Simulation summary

[r²SCAN] amorphous InGaZnO4 quenched at 270 K/ps, O atom (neighbours Zn at 1.93 Å (which has 4 O), Zn at 2.02 Å (4 O), Zn at 2.02 Å (4 O), Zn at 2.18 Å (5 O); 2.42 Å from the defect) with the most spin in its sphere at interstitial H (charge 0; as H on metal; nearest metals Zn at 1.7 Å, Zn at 1.7 Å, Zn at 2.6 Å, Zn at 2.7 Å and Zn at 3.0 Å) (remark: a learned potential made the glass; this form is never the stable one in HSE06): spin-up minus spin-down s-electron count in the atomic PAW sphere = 0.008 electrons, p-orbital spin population in the atom's PAW sphere = 0.211 electrons